Computed values

antifluorite K2PtCl6 in Fm-3m by PBEsol → direction-averaged optical dielectric constant 3.443, static refractive index n(0) averaged over directions 1.855, optical anisotropy Δn (n<sub>e</sub> − n<sub>o</sub>) 0.000; vs lab value: refractive index 1.827 (at 589 nm)